ZrTiVMn3 (space group P-3m1), (10-13) surface
functional: r2SCAN meta-GGA
surface energy: 2.10 J/m²

Cs2Cu3SbF11 (space group Pm)
functional: r2SCAN+U
largest atomic moment: 0.80 μB
magnetisation: 0.00 T
lead of parallel spins over the best other order: -20.9 meV per magnetic atom

K2O (space group Pnma)
functional: DFT (PBEsol)
shear modulus: 13 GPa
Young's modulus: 33 GPa

H$_{3}$O$_{5}$LiS (110) (space group Pna2$_{1}$)
functional: r2SCAN meta-GGA
remark: perhaps lowered by a distortion
surface energy: 0.29 J/m²

Sc$_{4}$As$_{3}$ (111) (space group P4/nmm)
functional: r2SCAN+rVV10
work function: 3.73 eV

Cu$_{2}$ZnMnAs$_{2}$O$_{8}$ (space group P-1)
functional: r2SCAN+U
computed least direct gap: 0.76 eV

Cd8Os3Nb5O28 (space group R-3m)
functional: r2SCAN meta-GGA
largest atomic moment: 1.16 μB
magnetisation: 0.00 T
lead of parallel spins over the best other order: -129.5 meV per magnetic atom

spinel Cr$_{2}$LiO$_{4}$
functional: r2SCAN+U
lead of the best altermagnetic order over the best other: -10.9 meV per magnetic atom

MgCu$_{2}$SiTe$_{4}$ (space group C2/m)
functional: r2SCAN+rVV10
density: 5.60 g/cm³
energy above competing phases: 147 meV/atom
cohesive energy: 3.31 eV/atom

MoZnS$_{4}$ (space group I-4)
functional: HSE06 hybrid DFT
computed least direct gap: 1.51 eV

WV$_{8}$Ge (100) (space group P2/m)
functional: r2SCAN meta-GGA
surface energy: 2.49 J/m²

Zr2TiO6 (space group P-62m)
functional: r2SCAN meta-GGA
computed band gap: 1.86 eV